According to r2SCAN+rVV10, the (001) surface of C12H8Cl2FeN4 (space group No. 14) (a half-occupied layer of H termination above a half-occupied layer of H, C, CH, C, Cl, N, H, N, C, C, FeC2, C, C, N, H, N, Cl, C, CH, C, 2 H, 2 H and C, from the bulk band edges) has an EA of 3.12 eV.
At the r2SCAN with HSE06 band edges level, interstitial O (O_{i}) in InScO3 (space group No. 148) shows a zero-phonon energy for hole capture at a centre of charge -2 of 2.88 eV, a relaxation energy E_rel (hole capture, initial charge -2) of 1.03 eV, a free-to-bound emission peak (radiative hole capture, initial q = -2) of 1.85 eV and a FWHM at 300 K of the luminescence from hole capture by a centre of charge -2 of 0.63 eV.
At the r2SCAN+rVV10 level, a random alloy of Mo0.75Hf0.25Se2 (space group No. 160) shows a ΔE_f of -0.84 eV/atom.
At the HSE06 hybrid DFT level, the (10-11) surface of RbTbSe2 (space group R-3m) (ending in half a plane of Rb over Se, from the bulk band edges) (remark: 4f levels left out) shows an EA of 2.00 eV.
According to HSE06 hybrid DFT, a missing Ge atom (V_{Ge}) in Sr7GeN6 (space group No. 60) has a charge-state transition level (+4/+3) referenced to the VBM of 0.45 eV, a charge-state transition level (+4/+3) under the CBM of 1.70 eV, a charge-state transition level (+3/+1) referenced to the VBM of 1.25 eV, a charge-state transition level (+3/+1) under the CBM of 0.90 eV, a charge-state transition level (-1/-4) referenced to the VBM of 1.82 eV and a charge-state transition level (-1/-4) under the CBM of 0.33 eV.
At the r2SCAN meta-GGA level, the (100) surface of U2Co2Al (space group P4/mbm) (ending in half a plane of Al over Co) shows a WF of 3.91 eV.
At the r2SCAN meta-GGA level, the (110) surface of BeAs2 (space group No. 15) (2 As termination above BeAs, from the bulk band edges) shows a VBM depth below vacuum of 5.29 eV.
According to r2SCAN with HSE06 band edges, interstitial H in Na2Ca3Si6O16 (space group P-1) (in the growth that favours it most) has a defect formation energy with E_F halfway between the VBM and CBM of 1.45 eV.